Within PET-OMat-S (machine-learned potential), TaNbCN (R3m) ((10-10) in-plane biaxial strain of +2%) is found to have an E_strain of 13.98 meV/atom and a mean in-plane stress (negative in compression) of 9.698 GPa.